{"formula": "Al₂Zn₉Y₃", "sg": "C2/m", "case": "Cd_Al, 1-in-4 replacement", "xc": "hybrid DFT (HSE06)", "density of states N(E) averaged over approximately EF ± 0.4 eV [states/eV per atom]": 0.370}
{"formula": "ZrInTe", "sg": "P4/nmm", "case": "P substituting for Te, 1 in 8", "xc": "hybrid DFT (HSE06)", "density of states N(E) averaged over approximately EF ± 0.4 eV [states/eV per atom]": 0.389}
{"formula": "Al₃Pt₂Y", "sg": "P3̄m1", "case": "neutral Y_Pt, 54 atoms/cell", "xc": "r2SCAN+D3(BJ)", "density of states N(E) averaged over approximately EF ± 0.4 eV [states/eV per atom]": 0.346}
{"formula": "FeSc2Ge2", "sg": "Immm", "xc": "HISS", "density of states N(E) averaged over approximately EF ± 0.4 eV [states/eV per atom]": 0.363, "spin polarisation near the Fermi level [%]": 26.37, "largest atomic spin magnetic moment [Bohr magnetons]": 2.778}
{"formula": "WTa₂CN₂", "sg": "P1", "xc": "hybrid DFT (HSE06)", "density of states N(E) averaged over approximately EF ± 0.4 eV [states/eV per atom]": 0.109}
{"formula": "Cr₅Ge₃C", "sg": "P6₃/mcm", "xc": "hybrid DFT (HSE06)", "density of states N(E) averaged over approximately EF ± 0.4 eV [states/eV per atom]": 0.256, "spin polarisation near the Fermi level [%]": -21.64, "largest atomic spin magnetic moment [Bohr magnetons]": 2.743}
{"formula": "Co₄RhTa", "sg": "F4̄3m", "case": "Hf_Ta, 1-in-4 replacement", "xc": "optB86b-vdW", "density of states N(E) averaged over approximately EF ± 0.4 eV [states/eV per atom]": 1.377, "spin polarisation near the Fermi level [%]": -56.32, "total spin moment per cell [Bohr magnetons]": 22.85, "largest atomic spin magnetic moment [Bohr magnetons]": 1.390}
{"formula": "Zn₂CdCuO₄", "sg": "P3m1", "case": "F_O (next to 3 Cd and 1 Cu), 25% F doping", "xc": "TPSS", "density of states N(E) averaged over approximately EF ± 0.4 eV [states/eV per atom]": 0.245, "total spin moment per cell [Bohr magnetons]": 0.000, "largest atomic spin magnetic moment [Bohr magnetons]": 0.000}
{"formula": "La4Al3O10", "sg": "I4/mmm", "case": "C substituting for O (site 3 of 4), 10% C", "xc": "DFT (r2SCAN)", "density of states N(E) averaged over approximately EF ± 0.4 eV [states/eV per atom]": 0.157}
{"formula": "PtSnGe", "sg": "F4̄3m", "xc": "MS-B86bl", "density of states N(E) averaged over approximately EF ± 0.4 eV [states/eV per atom]": 0.394}
{"formula": "HfSi₂", "sg": "P2₁/m", "xc": "WC", "density of states N(E) averaged over approximately EF ± 0.4 eV [states/eV per atom]": 0.294}
{"formula": "Hf3Ti4N7", "sg": "R3m", "xc": "DFT (r2SCAN)", "density of states N(E) averaged over approximately EF ± 0.4 eV [states/eV per atom]": 0.377}